{"compound": "ZrTiTe4", "system": "sheet, under an in-plane biaxial strain of -1.2%", "method": "r²SCAN+D3(BJ)-ATM", "remark": "without LO-TO splitting", "highest zone-center phonon [cm-1]": 259}
{"compound": "SiPN3", "space_group": "Amm2", "method": "PBE", "remark": "without LO-TO splitting", "highest zone-center phonon [cm-1]": 1104}
{"compound": "trigonal Zn2Sc2S5", "space_group": "P-3m1", "method": "PBE+D3(BJ)", "remark": "without LO-TO splitting", "highest zone-center phonon [cm-1]": 380}
{"compound": "tetragonal Ti2CN", "space_group": "P4/mmm", "system": "under uniaxial strain of -0.8% in the [100] direction", "method": "PET-MAD-S 1.6 (machine-learned potential)", "remark": "without LO-TO splitting", "highest zone-center phonon [cm-1]": 573}
{"compound": "cubic lanthanum dihydride", "system": "uniaxial strain ∥ [001]: +1.5%, transverse dimensions constant", "method": "PBE", "remark": "without LO-TO splitting", "highest zone-center phonon [cm-1]": 921}
{"compound": "cubic IrSi (iridium monosilicide)", "space_group": "Pm-3m", "method": "MACE-MPA-0 (machine-learned potential)", "remark": "without LO-TO splitting", "highest zone-center phonon [cm-1]": 93}
{"compound": "FeMn2Pt", "space_group": "Pmmm", "method": "PET-OMat-S (machine-learned potential)", "remark": "not the ground state; without LO-TO splitting", "highest zone-center phonon [cm-1]": 252}
{"compound": "AlB2-type niobium diboride", "space_group": "P6/mmm", "system": "under uniaxial strain of -1% in the [0001] direction", "method": "SevenNet-l3i5 (machine-learned potential)", "remark": "without LO-TO splitting", "highest zone-center phonon [cm-1]": 788}
{"compound": "tetragonal BAlSb2", "space_group": "P-4m2", "system": "under uniaxial strain of +1.2% in the [110] direction", "method": "PBE", "remark": "without LO-TO splitting", "highest zone-center phonon [cm-1]": 501}
{"compound": "rhombohedral B2NP", "space_group": "R3m", "system": "under biaxial strain of -0.8% in the (0001) plane", "method": "GFN1-xTB (tight binding)", "remark": "without LO-TO splitting", "highest zone-center phonon [cm-1]": 961}
{"compound": "orthorhombic SnGeS2", "space_group": "Pmn2_1", "system": "at a pressure of 8 GPa", "method": "LDA", "remark": "without LO-TO splitting", "highest zone-center phonon [cm-1]": 304}
{"compound": "AlB2-type TiB2", "space_group": "P6/mmm", "system": "-1% biaxial strain in the (11-20) plane", "method": "PBEsol", "remark": "without LO-TO splitting", "highest zone-center phonon [cm-1]": 927}